Calculated properties

chalcopyrite AgAlS2 in I-42d, Cu substituting for Ag, 1 in 8 | LAK (remark: doubtful: it includes the strain energy of another functional's geometry) | substitution energy: 0.06 eV
trigonal Al₅N₆Sc in P31m | DFT-PBE | mean electron mass: 1.10 electron masses